Simulation summary

Task: estimate the r²SCAN+rVV10 result for a Pca2_1 ZrO2 (001) slab in vacuum (8 cation layers) (after in-plane cell relaxation, using pre-relaxation areas, no surface passivation, c as polar axis, P+ and P− faces as cut) (remark: not checked against measurements; the film left that phase as it relaxed, and what it became depends on the search).
Answer: cation-plane spacing d(1–2), numbered inwards from the face at the positive end of the polarisation 2.629 angstrom, cation-plane spacing d(2–3), numbered inwards from the face at the positive end of the polarisation 2.710 angstrom, cation-plane spacing d(3–4), numbered inwards from the face at the positive end of the polarisation 2.641 angstrom, cation-plane spacing d(4–5), numbered inwards from the face at the positive end of the polarisation 2.695 angstrom, cation-plane spacing d(5–6), numbered inwards from the face at the positive end of the polarisation 2.640 angstrom and cation-plane spacing d(6–7), numbered inwards from the face at the positive end of the polarisation 2.710 angstrom

Task: estimate the r²SCAN+rVV10 result for a free-standing (110) film of 6 cation layers cut from tetragonal (P42/nmc) Hf0.5Zr0.5O2 (indexed on a 3.6 × 3.6 × 5.2 Å cell, Hf and Zr in alternate planes, bare) (remark: not checked against measurements; it may have no barrier to the lower form; only metastable).
Answer: out-of-plane distance between metal-ion layers 1 and 2, numbered from each free surface and averaged over the two 2.592 angstrom, out-of-plane distance between metal-ion layers 2 and 3, numbered from each free surface and averaged over the two 2.557 angstrom and out-of-plane distance between metal-ion layers 3 and 4, numbered from each free surface and averaged over the two 2.547 angstrom

Q: What does r²SCAN+rVV10 give for an isolated Al2O3(100) slab of 6 cation layers built from the θ phase (C2/m) (indexed on a 11.8 × 2.9 × 5.6 Å cell, 2×1 cell, with 1 × (O added as a peroxide) on each face per 33 Å² cell) (remark: not checked against measurements)?
A: The out-of-plane distance between metal-ion layers 1 and 2, numbered from each free surface and averaged over the two is 2.849 angstrom, the out-of-plane distance between metal-ion layers 2 and 3, numbered from each free surface and averaged over the two is 2.841 angstrom and the out-of-plane distance between metal-ion layers 3 and 4, numbered from each free surface and averaged over the two is 2.842 angstrom.

Q: What does r²SCAN+rVV10 give for an M-phase (P21/c) HfO2 (110) film with 8 layers of metal ions and vacuum on both sides (O → NH substitution, 3 per 38 Å² on each side) (remark: not checked against measurements)?
A: The out-of-plane distance between metal-ion layers 1 and 2, numbered from each free surface and averaged over the two is 1.369 angstrom, the out-of-plane distance between metal-ion layers 2 and 3, numbered from each free surface and averaged over the two is 2.131 angstrom, the out-of-plane distance between metal-ion layers 3 and 4, numbered from each free surface and averaged over the two is 1.492 angstrom and the out-of-plane distance between metal-ion layers 4 and 5, numbered from each free surface and averaged over the two is 2.115 angstrom.

Q: What does r²SCAN+rVV10 give for the 6-cation-layer free-standing (100) slab of NaCl-type ZnO (Fm-3m) (no adsorbates) (remark: not checked against measurements)?
A: The out-of-plane distance between metal-ion layers 1 and 2, numbered from each free surface and averaged over the two is 2.092 angstrom, the out-of-plane distance between metal-ion layers 2 and 3, numbered from each free surface and averaged over the two is 2.141 angstrom and the out-of-plane distance between metal-ion layers 3 and 4, numbered from each free surface and averaged over the two is 2.126 angstrom.

Task: estimate the r²SCAN+rVV10 result for free-standing SnO2 in the rutile structure (P42/mnm, (110) slab, thickness = 8 cation layers) (no adsorbates) (remark: not checked against measurements).
Answer: out-of-plane distance between metal-ion layers 1 and 2, numbered from each free surface and averaged over the two 3.401 angstrom, out-of-plane distance between metal-ion layers 2 and 3, numbered from each free surface and averaged over the two 3.356 angstrom, out-of-plane distance between metal-ion layers 3 and 4, numbered from each free surface and averaged over the two 3.357 angstrom and out-of-plane distance between metal-ion layers 4 and 5, numbered from each free surface and averaged over the two 3.357 angstrom